Simulation summary

amorphous phase of In-Ga-Zn-O with 1:1:2 cation stoichiometry, hydroxyl's O at interstitial H (charge +1) by r2SCAN with a full core hole (remark: such values missed their lab check; a learned potential made the glass; some sites include a lasting rearrangement of the glass) → site-averaged oxygen K-edge X-ray absorption centroid shift (3 sites bonded to 1 indium and 1 gallium atoms, each referenced to the same atom without the defect) 0.84 eV, O K-edge XAS centroid shift versus the same atom in the defect-free cell, averaged over 3 sites with 1 In, 1 Ga and 1 Zn neighbours 1.03 eV, site-averaged oxygen K-edge X-ray absorption centroid shift (9 sites bonded to 1 indium and 2 zinc atoms, each referenced to the same atom without the defect) 0.86 eV, O K-edge XAS centroid shift versus the same atom in the defect-free cell, averaged over 3 sites with 3 Zn neighbours 0.91 eV